- Y4HfZrO10 in Amm2, No. 38, Sc replacing Y (ScY) (site 1 of 2), 1 in every 8 substituted: r²SCAN (remark: doubtful: it includes the strain energy of another functional's geometry) substitution energy 0.33 eV